{"formula": "RhAgCuAl5", "sg": "P3m1", "xc": "OFR2", "formation energy from the elements [eV per atom]": -0.3}
{"formula": "orthorhombic BeHg₃Se₂Te₂", "sg": "Pmm2, no. 25", "xc": "AM05", "formation energy from the elements [eV per atom]": -0.2}
{"formula": "W2N", "sg": "P42/mnm", "xc": "HSE06", "formation energy from the elements [eV per atom]": 0.1, "observed": "W2N (face centred cubic, Fm-3m): formation enthalpy -71 kJ/mol"}
{"formula": "monoclinic C₁₈H₁₀Te₂", "sg": "P2₁/c, no. 14", "xc": "rVV10", "formation energy from the elements [eV per atom]": 0.0}
{"formula": "La2Rh3Hg", "sg": "R-3m", "xc": "vdW-DF3-opt1", "formation energy from the elements [eV per atom]": -0.6}
{"formula": "monoclinic Ti₂V₄MoWC₄", "sg": "Cm, no. 8", "xc": "BEEF-vdW", "remark": "doubtful: it includes the strain energy of another functional's geometry", "formation energy from the elements [eV per atom]": -0.5}
{"formula": "trigonal TlNiAlF₆", "sg": "P312, no. 149", "xc": "SCAN+rVV10", "formation energy from the elements [eV per atom]": -2.9}
{"formula": "tetragonal Ba₂FeIr₄Ge₃", "sg": "P4̄m2, no. 115", "xc": "LAK", "remark": "doubtful: it includes the strain energy of another functional's geometry", "formation energy from the elements [eV per atom]": -0.5}
{"formula": "orthorhombic La₃YBiSb₃", "sg": "Amm2, no. 38", "xc": "PET-OMat-S (machine-learned potential)", "formation energy from the elements [eV per atom]": -1.2}
{"formula": "orthorhombic Ta₂W₆NbCo", "sg": "Amm2, no. 38", "xc": "PBEsol", "formation energy from the elements [eV per atom]": 0.0}
{"formula": "triclinic MgBi₄O₈", "sg": "P1̄, no. 2", "xc": "r2SCAN+D3(BJ)", "formation energy from the elements [eV per atom]": -1.5}
{"formula": "orthorhombic TiBrI₂", "sg": "Ama2, no. 40", "xc": "r²SCAN", "remark": "doubtful: it includes the strain energy of another functional's geometry", "formation energy from the elements [eV per atom]": -1.3}
{"formula": "rhombohedral cadmium hafnate", "sg": "R3, no. 146", "case": "R3 configuration, 88% heteroatomic pairs", "xc": "LDA", "remark": "doubtful: it includes the strain energy of another functional's geometry", "formation energy from the elements [eV per atom]": -3.0}
{"formula": "triclinic LaBrClI", "sg": "P1̄, no. 2", "xc": "r²SCAN", "formation energy from the elements [eV per atom]": -2.4}
{"formula": "hexagonal Mn₅Co", "sg": "P6̄2m, no. 189", "xc": "LDA", "remark": "doubtful: it includes the strain energy of another functional's geometry", "formation energy from the elements [eV per atom]": -0.1}
{"formula": "monoclinic Li₄CdN₂", "sg": "C2/m, no. 12", "xc": "PBEsol", "remark": "doubtful: it relaxed to a cell whose proportions differ from the given one's by over 8%", "formation energy from the elements [eV per atom]": -0.3}
{"formula": "orthorhombic BeAg₂SnTe₄", "sg": "Ama2, no. 40", "xc": "PET-MAD-S 1.6 (machine-learned potential)", "formation energy from the elements [eV per atom]": -0.2}
{"formula": "rhombohedral SbGaBr₆", "sg": "R3̄, no. 148", "xc": "SevenNet-0 (machine-learned potential)", "formation energy from the elements [eV per atom]": -0.7}
{"formula": "Pb2Zn2SeTe3", "sg": "P-4m2", "xc": "HSE06", "formation energy from the elements [eV per atom]": -0.4}
{"formula": "rhombohedral CaMgAg₃AuIn₂", "sg": "R3m, no. 160", "case": "R3m configuration, 50% heteroatomic pairs", "xc": "rMS-RPBEl", "remark": "doubtful: it includes the strain energy of another functional's geometry", "formation energy from the elements [eV per atom]": -0.3}
{"formula": "rhombohedral YAuTe₂", "sg": "R3̄m, no. 166", "xc": "HSE06", "remark": "doubtful: it includes the strain energy of another functional's geometry", "formation energy from the elements [eV per atom]": -0.9}
{"formula": "tetragonal Pt₄Mn₃Fe", "sg": "I4/mmm, no. 139", "xc": "AM05", "remark": "not the ground state; doubtful: it includes the strain energy of another functional's geometry", "formation energy from the elements [eV per atom]": -0.2}
{"formula": "SrAgBi", "sg": "P-6m2", "xc": "PET-MAD-S 1.6 (machine-learned potential)", "formation energy from the elements [eV per atom]": -0.7}
{"formula": "tetragonal Nb₅W₄Cr", "sg": "P4/mmm, no. 123", "xc": "r²SCAN", "formation energy from the elements [eV per atom]": 0.0}